Computed values

When the band of the O-H stretch of OH bonded to Si (the lower in wavenumber of 2 such; one mode per cell) at the reacting site after the step O-SiMe3* + Al2Me6 → O-Al2Me5* + SiMe4 (earlier: SiMe3(NMe2) binds at O-H and loses NMe2 as HNMe2) on OH-terminated α-cristobalite SiO2(101) with 4.9 single Si-OH groups per nm² (simulation cell of 1.6 nm²) is calculated with rev-vdW-DF2 (remark: such values missed their lab check in r2SCAN+rVV10; the product may have lower forms), the harmonic normal-mode frequency is 3662 cm-1.